Computed values

Crystal; Symmetry; System; Method; Remark; Result
In₂B₂PSb₃; R3m; -; PBEsol; -; bulk modulus B 62 GPa
Sn₂Mn₂Ba; I4/mmm; +2.25% shear strain between [100] and [001]; PBEsol+DMFT; -; "largest long-lived d-shell local moment in the paramagnetic state 3.763 μ_B; max. d-shell μ_inst 3.853 μ_B"
Zn₆SeTe₅; P-4m2; -; PBEsol; -; "ρ 5.699 g/cm3; mean distance to the closest neighbouring atom 2.587 Å; a 4.247 Å; c 17.92 Å; mean bond length between the Zn site and its 4 nearest neighbours 2.597 Å"
Ba2RuInO6; Fm-3m; +1.5% biaxial strain in the (111) plane; LDA; "not the ground state; doubtful: the gap is so narrow that the bands may be crossed or inverted"; calculated band gap E_g 0.09 eV
Al₄ScSb₂P₃; P1; -; r2SCAN; -; "ε_∞ (isotropic average) 9.340; direction-averaged n(0) 3.056"
PdTiGe; P-62m; -; MS1; doubtful: it includes the strain energy of another functional's geometry; formation energy from the elements -0.81 eV atom⁻¹
IrRhPt4Al6; I4/mmm; -; PBEsol; -; formation energy from the elements -0.96 eV atom⁻¹
Zn₃LiBa₄Ge₄; I-42m; -; PET-OMat-S (machine-learned potential); -; min. optical phonon freq. at Γ (imag. as negative) 57.36 cm⁻¹